Formula & Symmetry & Functional & d$_{min}$(C–first shell) [angstrom] & Maximum distance from C to its first-shell neighbors [angstrom] \\
\hline
TaNb$_{5}$C$_{2}$N$_{4}$ & C2/m, monoclinic & DFT-r2SCAN & 2.160 & 2.186 \\